DFT results

Calculations on gaseous Mo(CO)5(PH3)⁻ (doublet, in loosely held pieces, anion of: pentacarbonyl(phosphine)molybdenum) with ωB97X-D3(BJ) yield a closest Mo-C distance of 1.939 Å and a R_Mo–P of 3.989 Å.